DFT results

r2SCAN gives an isolated O impurity in TiNbN2 (titanium niobium nitride) (No. 123) a heat of solution of O on N's site of -3.82 eV, a heat of solution of O on N's site at saturation of 0.34 eV and a change of volume by one atom of O on N's site of 1.4 Å³.